Computed values

SiGe (space group F-43m) doped with 3.7×10²⁰ cm⁻³ Mg occupying 1.56% of the Ge sublattice, ordered alloy, periodic array of neutral dopants, at the undoped r2SCAN lattice, no spin-orbit coupling by r²SCAN (remark: not checked against measurements; its carriers are neither clearly free nor bound) -> total spin moment per impurity 1.28 μB, spin magnetic moment at the Mg site 0.04 μB, magnetic moment μ<sub>NN</sub> on the neighbors of Mg 0.24 μB
4H-SiC (space group P6₃mc) with 1.56% of the Si atoms replaced by Mg (7.6×10²⁰ cm⁻³), periodic array of neutral dopants, site beside 4 C (quasi-cubic), at the undoped r2SCAN lattice, site symmetry 3m, no spin-orbit coupling by LAK on r²SCAN geometries (remark: not checked against measurements; another form is close in energy, and other methods may prefer it) -> total spin moment per impurity 2 μB, spin magnetic moment at the Mg site 0.05 μB, magnetic moment μ<sub>NN</sub> on the neighbors of Mg 0.68 μB
In<sub>2</sub>O<sub>3</sub> (Ia-3) doped with lead to 9.5×10²⁰ cm⁻³ (3.12% of the indium sites), periodic array of neutral dopants, site beside 6 O, at the undoped r2SCAN lattice, site symmetry 2, no spin-orbit coupling by r²SCAN (remark: not checked against measurements; another form is close in energy, and other methods may prefer it; its carriers are neither clearly free nor bound) -> total spin moment per impurity 0.15 μB, spin magnetic moment at the Pb site 0.04 μB, magnetic moment μ<sub>NN</sub> on the neighbors of Pb 0.07 μB
Ge-doped InAlP<sub>2</sub> (P-4m2, 1.4×10²¹ cm⁻³, 12.5% of In sites substituted), ordered alloy, periodic array of neutral dopants, at the undoped r2SCAN lattice, no spin-orbit coupling by r²SCAN (remark: not checked against measurements) -> total spin moment per impurity 0.75 μB, spin magnetic moment at the Ge site 0.12 μB, magnetic moment μ<sub>NN</sub> on the neighbors of Ge 0.22 μB
2H-MoTe<sub>2</sub> (space group P63/mmc) with Br replacing 1.56% of the Te atoms (4.1×10²⁰ cm⁻³), bulk layered crystal, periodic array of neutral dopants, at the undoped r2SCAN+rVV10 lattice, site symmetry 3m, no spin-orbit coupling by LAK on r²SCAN+rVV10 geometries (remark: not checked against measurements; another form is close in energy, and other methods may prefer it) -> total spin moment per impurity 0.30 μB, spin magnetic moment at the Br site 0.00 μB, magnetic moment μ<sub>NN</sub> on the neighbors of Br 0.32 μB
4H-SiC (P63mc) doped with magnesium to 3.0×10²¹ cm⁻³ (6.25% of the silicon sites), periodic array of neutral dopants, site beside 4 C (quasi-cubic), at the undoped r2SCAN lattice, site symmetry 3m, no spin-orbit coupling by TASK on r²SCAN geometries (remark: not checked against measurements; another form is close in energy, and other methods may prefer it) -> total spin moment per impurity 2 μB, spin magnetic moment at the Mg site 0.08 μB, magnetic moment μ<sub>NN</sub> on the neighbors of Mg 1.05 μB
Sn-doped InAlP<sub>2</sub> (P-4m2, 1.4×10²¹ cm⁻³, 12.5% of Al sites substituted), ordered alloy, periodic array of neutral dopants, at the undoped r2SCAN lattice, no spin-orbit coupling by TASK on r²SCAN geometries (remark: not checked against measurements; its carriers are neither clearly free nor bound) -> total spin moment per impurity 0.99 μB, spin magnetic moment at the Sn site 0.17 μB, magnetic moment μ<sub>NN</sub> on the neighbors of Sn 0.36 μB
β-Ga2O3 (C2/m) with Mn on 8.33% of the Ga sites (3.2×10²¹ cm⁻³), periodic array of neutral dopants, site beside 6 O, at the undoped r2SCAN lattice, site symmetry m, no spin-orbit coupling by LAK on r²SCAN geometries (remark: not checked against measurements; another form is close in energy, and other methods may prefer it) -> total spin moment per impurity 4 μB, spin magnetic moment at the Mn site 3.70 μB, magnetic moment μ<sub>NN</sub> on the neighbors of Mn 0.12 μB